Crystal, System, Functional, Remark, O 1s XPS binding energy shift (initial-state approximation) referenced to the mean of all O sites in the defect-free film [eV], "ΔE_B(O 1s, initial state) with respect to the same site in the defect-free cell [eV]"
low-density amorphous InGaZnO₄ (5.24 g/cm³), "O atom (bonded to 1 Ga and 2 Zn; 3.52 Å from the defect) at interstitial H (charge +1; as a hydroxyl; nearest metals Zn at 2.5 Å, In at 2.7 Å, Ga at 3.2 Å, Ga at 3.4 Å and Zn at 3.5 Å)", DFT (r2SCAN), "not checked against measurements; a learned potential made the glass; without the cell's charged background, about 0.2 eV higher per unit of positive charge; with the core hole its sign may differ", 0.60, 0.55